* InGaP2 [P3m1], +1% uniaxial strain along [11-20]: PBE+D3(BJ) calculated direct gap E_g,dir 0.641 eV [lab value: unstrained Ga0.5In0.5P (alloy, F-43m): band gap = 1.92 eV (298 K, totally disordered alloy, near 1:1 Ga:In)]
* GeGa3SbS7 [P3m1]: rVV10 density ρ 4.153 g/cm^3, mean NN distance 2.545 Å, a 3.718 Å, unit-cell edge length c 20.97 Å, ⟨d_NN⟩ (Ga site, 6-fold coordination) 2.581 Å
* AgCo [Pmmn], using the AgAl cell parameters: MACE-MPA-0 (machine-learned potential) (remark: without LO-TO splitting) highest optical phonon frequency at Γ 187 cm-1
* SnGeSi4 [P3m1]: LAK cell volume per atom 23.5 Å3/atom
* In8N7Sb [Cm]: SevenNet-l3i5 (machine-learned potential) (remark: without LO-TO splitting) highest optical phonon frequency at Γ 507 cm-1
* β-trigermanium tetranitride [P6_3/m], (0001)-plane biaxial strain: +2%: WC calculated band gap 1.27 eV
* Ge2CO2 [I-4m2], (001)-plane biaxial strain: -1.6%: PBE+D3(BJ) (remark: without LO-TO splitting) highest optical phonon frequency at Γ 800 cm-1
* BaIn2 [P4/nmm], -3% strain applied along the [110] axis: r²SCAN cell volume per atom 33.9 Å3/atom
* InGaAlP3 [P3m1], -1.5% uniaxial strain along [1-100]: GW (G0W0@PBE) calculated band gap 1.62 eV
* cubic calcium metastannate: GW (G0W0@PBEsol) calculated direct gap E_g,dir 4.424 eV
* MgGeSe3, ultrathin sheet, using the CdGeSe3 cell parameters: GGA-PBE density of states within about 0.2 eV of the Fermi energy 0.431 states/eV per atom
* HfSnS4 [P-4m2]: PET-OMat-S (machine-learned potential) c11 83.53 GPa, c12 114.1 GPa, c13 40.76 GPa, c33 72.89 GPa, c44 -35.63 GPa
* Li4ZrTiSi2O10 [P4mm]: RPBE hole effective mass (harmonic mean over directions) 1.614 m_0
* YGaAl2N4 [P-42m]: GGA-PBE calculated band gap 1.89 eV
* TiHfCN [R3m], +1.5% shear, axes [1-100] and [0001]: GGA-PBEsol mean NN distance 2.170 Å, minimum distance from Ti to its nearest neighbors 2.147 Å, maximum first-shell bond length around titanium 2.202 Å
* Hf6CoNi3Si6 [Cm], (001)-plane biaxial strain: -1.5%: GGA-PBEsol maximum first-shell bond length around silicon 2.835 Å, out-of-plane strain ε_⊥ for the (001) orientation 1.117 %
* chromium(III) vanadate-III, (010)-plane biaxial strain: +0.8%: GGA-PBEsol (remark: not the ground state) average electron effective mass 0.97 m_0
* GeSi2N4 [P2_1/m], -1% strain applied along the [010] axis: GGA-PBEsol cell volume per atom 11.0 Å3/atom
* GeSiO4 [P321], (0001)-plane biaxial strain: -1.6%: GGA-PBE average electron effective mass 0.56 m_0
* SnSiO4 [I4_1md]: GW (G0W0@PBE) calculated direct gap E_g,dir 4.455 eV
* RbAgI2 [P-3m1], at 3 GPa: WC (remark: without LO-TO splitting) highest optical phonon frequency at Γ 127 cm-1
* HfSn3O8 [Pmmm], (010)-plane biaxial strain: +4.5%: GGA-PBEsol (remark: without LO-TO splitting) highest optical phonon frequency at Γ 722 cm-1
* In2GaP3 [Imm2], -0.75% strain applied along the [100] axis: DFT-LDA average electron effective mass 0.07 m_0
* CdZn2O3 [Cm], -1.5% uniaxial strain along [100]: GGA-PBEsol maximum first-shell bond length around zinc 2.011 Å, average transverse strain 0.536 %